Calculated properties

Crystal  System  Theory  Remark  Result
bare C54-TiSi2(001)  full inhibitor layer of aniline (bound by aniline → C6H6N* + H*), 1.57 nm² cell, 4.5 molecules per nm²  r2SCAN+rVV10  the full layer is bonded otherwise than a lone molecule; the slab has a lower form  work function 3.91 eV
the gas-phase dissociative electron attachment e⁻ + YH(NHMe)2 → Y(NHMe)2⁻ + H  -  PBE0-D3(BJ)//ωB97X-D3(BJ)  not checked against measurements  thermochemical threshold energy at 0 K 2.22 eV
a-InGaZnO4 functionalized with OH at 6.9 groups/nm²  surface Zn atom (bonded to 5 O; 2.5 Å below the adsorbate-free surface's top heavy atom) beside reacted AlMe3 (split into C2H6Al (on O) and CH3 (on Ga)), coverage 0.86 per nm²  HSE06 ΔSCF on r2SCAN+rVV10 geometries  its lab check passed, but had no case like this; one small patch, and a learned potential made the glass; the surface is metastable, as it has a lower form; its calibration, in a metal, may not carry over; other products may be lower  core-level Zn 2p3/2 binding energy (from the vacuum level of the adsorbate-free surface, calibrated to one measured line) 1026.04 eV
an extra F atom in amorphous Ti35Si22N43  in one cell, at the highest saddle of the easiest endless path, with nearby atoms Si 1.76, Ti 2.27, Ti 2.50, Ti 2.73 Å away  r2SCAN  a learned potential made the glass; no mode is imaginary here, as the unstable one also moves the host  vibrational frequency of F in the fixed host (lowest of three modes) 194 cm⁻¹; vibrational frequency of F in the fixed host (middle of three modes) 244 cm⁻¹; vibrational frequency of F in the fixed host (highest of three modes) 397 cm⁻¹